Calculated properties

compound, case, method, remark, result
non-crystalline In–Ga–Zn oxide with [In]:[Ga]:[Zn] = 3:1:2, "Zn atom (bonded to 4 O; 3.70 Å from the defect) at interstitial H (charge -1; as H on metal; nearest metals Zn at 1.8 Å, In at 1.9 Å, In at 2.8 Å, Zn at 3.1 Å and Ga at 3.3 Å)", r2SCAN meta-GGA, such values missed their lab check; a learned potential made the glass; usually not the lowest form at this charge, quadrupole coupling C_Q of ⁶⁷Zn -26.4 MHz; field-gradient asymmetry η 0.39
a-InGaZnO4, "Zn atom (neighbours O at 1.97, 1.97, 1.97 and 1.99 Å; nearest metal Ga at 2.95 Å; 2.4 Å from the defect) at interstitial H (charge +1; as a hydroxyl; nearest metals Ga at 2.3 Å, Zn at 2.4 Å, Zn at 2.6 Å, In at 2.8 Å and In at 2.8 Å)", HSE06 on r²SCAN geometries, such values missed their lab check; a learned potential made the glass; includes a lasting rearrangement of the glass, quadrupole coupling C_Q of ⁶⁷Zn 43.0 MHz; field-gradient asymmetry η 0.15
amorphous In-Zn oxide (In:Zn = 1:1), "Zn atom (bonded to 4 O; 3.04 Å from the defect) at an O vacancy holding two H (charge 0; as two H on metals; the missing O was bonded to 4 In; nearest metals In at 2.1 Å, In at 2.2 Å, In at 2.2 Å, In at 2.3 Å and Zn at 3.5 Å)", r2SCAN meta-GGA, such values missed their lab check; a learned potential made the glass, quadrupole coupling C_Q of ⁶⁷Zn 23.9 MHz; field-gradient asymmetry η 0.41
non-crystalline In–Ga–Zn oxide with [In]:[Ga]:[Zn] = 5:1:3, "Zn atom (bonded to 4 O; 3.92 Å from the defect) at interstitial H (charge -1; as a hydroxyl; nearest metals Zn at 2.4 Å, In at 2.5 Å, In at 2.6 Å, In at 2.9 Å and In at 3.1 Å)", LAK on r²SCAN geometries, "such values missed their lab check; a learned potential made the glass; it may ionize in a larger cell; metals trap two of the electrons, and in HSE06 such forms are almost never as stable as charge +1; includes a lasting rearrangement of the glass", quadrupole coupling C_Q of ⁶⁷Zn 24.7 MHz